First-principles data

formula, space group, system, method, remark, result
TiSi3C4, "P3m1, No. 156", -, r²SCAN, -, lowest optical phonon at the zone centre (negative if imaginary) 117.7 cm⁻¹; mean lattice thermal conductivity at 300 K 142.1 W/(m K); lattice thermal conductivity across the c axis at 300 K 184.4 W/(m K); lattice thermal conductivity along the c axis at 300 K 57.63 W/(m K); mean lattice thermal conductivity at 300 K with a single isotope of each element 161.6 W/(m K)
Mg2Sc2Pd, "I4/mmm, No. 139", -, PET-OMAD-S (machine-learned potential), -, lowest optical phonon at the zone centre (negative if imaginary) 108.0 cm⁻¹
Al5PBi2Sb2, "R3m, No. 160", -, DFT-LDA, -, lowest optical phonon at the zone centre (negative if imaginary) 30.27 cm⁻¹
SrCdOTe, "P63mc, No. 186", -, GGA-PBEsol, -, lowest optical phonon at the zone centre (negative if imaginary) 37.79 cm⁻¹
TaAu, P4/nmm, on the lattice of TaPt, PET-OMat-S (machine-learned potential), -, lowest optical phonon at the zone centre (negative if imaginary) 103.2 cm⁻¹
MoAu3, "R-3m, No. 166", -, r²SCAN, -, lowest optical phonon at the zone centre (negative if imaginary) 38.02 cm⁻¹
RbK2TlBr4, "P2/m, No. 10", in the RbK2TlCl4 lattice, GGA-PBEsol, -, lowest optical phonon at the zone centre (negative if imaginary) 18.84 cm⁻¹; mean electronic relative permittivity 3.358; long-wavelength refractive index (mean over directions) 1.832
Al4As3Sb, P-4m2, -, PET-OMAD-S (machine-learned potential), -, lowest optical phonon at the zone centre (negative if imaginary) 63.15 cm⁻¹; mean lattice thermal conductivity at 300 K 33.15 W/(m K); lattice thermal conductivity across the c axis at 300 K 37.21 W/(m K); lattice thermal conductivity along the c axis at 300 K 25.04 W/(m K); mean lattice thermal conductivity at 300 K with a single isotope of each element 33.45 W/(m K)
ordered Mg0.75Hg0.25S, "P-43m, No. 215", ε_biax = +2% in the (110) plane, r²SCAN, -, lowest optical phonon at the zone centre (negative if imaginary) 56.98 cm⁻¹; mean electronic relative permittivity 4.636; long-wavelength refractive index (mean over directions) 2.153
Ca3SiO, "Imma, No. 74", "-3.6% [010] uniaxial strain, lateral dimensions fixed", PET-MAD-S 1.6 (machine-learned potential), -, lowest optical phonon at the zone centre (negative if imaginary) 19.74 cm⁻¹
MgSc2Pd3, "P4/mmm, No. 123", -, GGA-PBEsol, -, lowest optical phonon at the zone centre (negative if imaginary) 84.55 cm⁻¹
Li2CdI4, "P-42m, No. 111", "(001) biaxial strain, ε∥ = +2.4%, ε⊥ = 0", GGA-PBEsol, -, lowest optical phonon at the zone centre (negative if imaginary) 36.23 cm⁻¹; mean electronic relative permittivity 3.716; long-wavelength refractive index (mean over directions) 1.928; birefringence (extraordinary less ordinary index) 0.005
AgCd2GaTe4, I-42m, -0.5% biaxial strain in the (001) plane, PET-OMAD-S (machine-learned potential), -, lowest optical phonon at the zone centre (negative if imaginary) 36.61 cm⁻¹
Ti4Nb3, "R-3m, No. 166", -, HSE, -, lowest optical phonon at the zone centre (negative if imaginary) -80.75 cm⁻¹
In5AlN6, "P3m1, No. 156", -, r²SCAN, -, lowest optical phonon at the zone centre (negative if imaginary) 50.67 cm⁻¹
ordered HgS0.5Se0.25Te0.25, "I-42m, No. 121", -, Stillinger-Weber (force field), -, lowest optical phonon at the zone centre (negative if imaginary) 65.11 cm⁻¹
KCaBN2, "I-4m2, No. 119", -, N12, -, lowest optical phonon at the zone centre (negative if imaginary) 68.07 cm⁻¹; mean electronic relative permittivity 2.967; long-wavelength refractive index (mean over directions) 1.723
ZrTiSe3Te, P3m1, -, rVV10, -, lowest optical phonon at the zone centre (negative if imaginary) 25.05 cm⁻¹
ordered In0.6Ga0.2Al0.2Sb, "R3m, No. 160", -, GGA-PBEsol, -, lowest optical phonon at the zone centre (negative if imaginary) 26.57 cm⁻¹
ordered Hg0.4Zn0.6S0.4Te0.6, "R3m, No. 160", -, GGA-PBEsol, -, lowest optical phonon at the zone centre (negative if imaginary) 17.40 cm⁻¹
InZnAs2, "P2/m, No. 10", -, PET-OMat-S (machine-learned potential), -, lowest optical phonon at the zone centre (negative if imaginary) 33.80 cm⁻¹
CdMg3S2Te2, Pm, +0.75% biaxial strain in the (001) plane, r²SCAN, -, lowest optical phonon at the zone centre (negative if imaginary) 43.95 cm⁻¹; mean electronic relative permittivity 4.899; long-wavelength refractive index (mean over directions) 2.213
Zn3PtGa4, "P4/mmm, No. 123", -, PET-OMat-S (machine-learned potential), -, lowest optical phonon at the zone centre (negative if imaginary) -29.66 cm⁻¹
graphite (carbon), "P63/mmc, No. 194", applied [11-20]–[0001] shear of +2.4%, BEEF-vdW, doubtful: it relaxed to a cell whose proportions differ from the given one's by over 8%, lowest optical phonon at the zone centre (negative if imaginary) 26.82 cm⁻¹